{"formula": "BaGaSb", "sg": "P3m1", "xc": "DFT-PBEsol", "bulk modulus B_0 [GPa]": 39}
{"formula": "CaAsH", "sg": "P2_1/m", "xc": "PET-OMat-S (machine-learned potential)", "bulk modulus B_0 [GPa]": 39}
{"formula": "In2TeN", "sg": "P4/mmm", "xc": "DFT-PBEsol", "bulk modulus B_0 [GPa]": 69}
{"formula": "SrZnHgAl2", "sg": "Cmcm", "xc": "PET-OMAD-S (machine-learned potential)", "bulk modulus B_0 [GPa]": 58}
{"formula": "LaYV2O8", "sg": "I-4", "xc": "PET-OMAD-S (machine-learned potential)", "bulk modulus B_0 [GPa]": 130}
{"formula": "Er4Au3Li", "sg": "P4/mmm", "xc": "PET-OMat-S (machine-learned potential)", "remark": "not the ground state", "bulk modulus B_0 [GPa]": 60}
{"formula": "LiLaSe2", "sg": "R-3m", "xc": "SevenNet-l3i5 (machine-learned potential)", "bulk modulus B_0 [GPa]": 34}
{"formula": "Ca2PdIn", "sg": "P4/mmm", "xc": "DFT-PBEsol", "bulk modulus B_0 [GPa]": 48}
{"formula": "V4ZnAlN2", "sg": "P-6m2", "xc": "PET-OMat-S (machine-learned potential)", "bulk modulus B_0 [GPa]": 154}
{"formula": "CsLiTiF6", "sg": "P312", "xc": "SevenNet-0 (machine-learned potential)", "bulk modulus B_0 [GPa]": 24}
{"formula": "Ti3VC2Ga2", "sg": "P3m1", "xc": "MACE-MPA-0 (machine-learned potential)", "bulk modulus B_0 [GPa]": 153}
{"formula": "CaAg5Mg", "sg": "I-4m2", "xc": "DFT-PBEsol", "bulk modulus B_0 [GPa]": 77}